Within DD-PBE0 on HSE06 geometries, a K atom occupying a Ga lattice site in wurtzite gallium nitride (space group P63mc) (charge 0, spin 1, about Cs symmetry, nucleus: Ga with 4 N at 1.93 to 1.94 Å, 1.94 Å from the atom with the most spin, mean of 2 alike) (remark: the isotropic part lacks core polarization) is found to have an isotropic ⁶⁹Ga hyperfine coupling a of -44.4 MHz and an axial ⁶⁹Ga hyperfine coupling b (A∥ = a + 2b) of -0.48 MHz. Within r²SCAN on HSE06 geometries, Sr on Ga's site in β-Ga2O3 (space group C2/m) (charge 0, spin 1/2, on the Ga site with 6 O at a mean 2.00 Å, about C1 symmetry, nucleus: Ga with 6 O at 1.93 to 2.08 Å, 3.25 Å from the atom with the most spin) (remark: a lower, rearranged state exists; the isotropic part lacks core polarization; in a test radical the isotropic part was over 25% off the all-electron value) is found to have an isotropic ⁶⁹Ga hyperfine coupling a of -31.5 MHz and an axial ⁶⁹Ga hyperfine coupling b (A∥ = a + 2b) of 0.41 MHz. A Nb atom occupying a Ga lattice site in cubic gallium phosphide (charge +1, spin 1/2, about D2d symmetry, nucleus: Ga with 4 P at 2.35 to 2.41 Å, 3.88 Å from the atom with the most spin, mean of 4 alike) was studied in hybrid DFT (HSE06) (remark: the isotropic part lacks core polarization), where its isotropic ⁶⁹Ga hyperfine coupling a equals 4.12 MHz and its axial ⁶⁹Ga hyperfine coupling b (A∥ = a + 2b) equals -0.79 MHz.